{"compound": "bare Ru(0001) surface", "system": "reaction iPrOH → C3H7O* + H* (by C-H scission; iPrOH = isopropanol), surface cell area 1.01 nm²", "method": "r2SCAN+rVV10", "remark": "not checked against measurements", "reaction energy (from the separated reactants to the adsorbed products, with the surface annealed) [eV]": -1.42}
{"compound": "the reaction H2* + Br* → HBr* + H* on Al-terminated γ-TiAl(110)", "method": "rev-vdW-DF2", "remark": "not checked against measurements", "reaction energy (each species adsorbed separately) [eV]": 0.63}
{"compound": "reaction Mo(N(CH3)2)4* → Mo(N(CH3)2)3* + N(CH3)2* on Mo(321)", "method": "rev-vdW-DF2", "remark": "this method puts whole depositions too far uphill", "reaction energy (each species adsorbed separately) [eV]": -2.25}
{"compound": "amorphous Si3N4 with 4.3 NH2 and 4.3 NH per 100 Å² of surface", "system": "reaction [C2H2O2]H* + RuO4 → [C2H2O2]ORuO2(OH)* at a full inhibitor layer of acetic acid (bound by AcOH + NH2* → C2H3O2* + NH3; 4.3 per nm²), less one molecule per cell,, surface cell area 1.16 nm²", "method": "HSE06-D3(BJ)//r2SCAN+rVV10", "remark": "not checked against measurements; its edge-sharing tetrahedra may be unusually reactive; one patch of a glass that a learned potential made; the slab has a lower form", "reaction energy (from the separated reactants to the adsorbed products) [eV]": -1.71}
{"compound": "W(110) with 5.3×10¹⁴ Cl/cm² on its terrace", "system": "etch step *WOCl + *Cl → WOCl2(g) (the W is an adatom, and takes Cl from the terrace), 1.13 nm² supercell", "method": "r2SCAN+rVV10", "remark": "not checked against measurements; the open-shell product is less sure", "reaction energy (to the separated products) [eV]": 5.55, "desorption energy of the gaseous product [eV]": 4.87, "desorption energy of the gaseous product (from its lowest adsorbed form found) [eV]": 5.39}
{"compound": "amorphous SiO2 with 4.1 OH per nm²", "system": "reaction O-H* + Hf(NMe2)4 → O-Hf(NMe2)3* + HNMe2 (Hf(NMe2)4 = tetrakis(dimethylamido)hafnium) at a full inhibitor layer of 1,3-diisopropylimidazol-2-ylidene (bound by IiPr + H* → C9H17N2*; 0.7 per nm²), 1.45 nm² cell", "method": "ωB97M-V//r2SCAN+rVV10", "remark": "not checked against measurements; one patch of a glass that a learned potential made; the slab has a lower form", "reaction energy (from the separated reactants to the adsorbed products) [eV]": -2.37, "reaction energy (from the separated reactants to the separated products) [eV]": -1.62}
{"compound": "CHOH* → COH* + H* step on the Si-terminated RhSi(011) slab (MnP prototype, axes b < a < c)", "method": "rev-vdW-DF2", "remark": "not checked against measurements", "reaction energy (each species adsorbed separately) [eV]": 0.76}
{"compound": "Rh(111) clean surface", "system": "reaction AlHMe2 → AlMe2* + H* (dissociative adsorption), 0.99 nm² supercell", "method": "rev-vdW-DF2//r2SCAN+rVV10", "remark": "not checked against measurements; its electronic state is in doubt; r2SCAN+rVV10's magnetism here may be an artefact", "reaction energy (from the separated reactants to the product, at the best site found) [eV]": -3.09}